Computed values

formula	symmetry	theory	ħω_p [eV]	RMS Fermi velocity [×10⁵ m/s]	λ × ρ0 [×10⁻¹⁶ Ω m²]	minimum plasma energy ħω_p [eV]	Drude plasma energy (maximum over directions) [eV]	product of bulk resistivity and mean free path (ρ0λ) along the optimal axis [×10⁻¹⁶ Ω m²]
Ir3Mo	Pmmn, No. 59	DFT-r2SCAN	4.66	4.39	10.8	4.54	4.82	10.4
Cu4LaP3	P4/mmm, No. 123	DFT-r2SCAN	4.21	5.59	16.1	4.11	4.41	15.3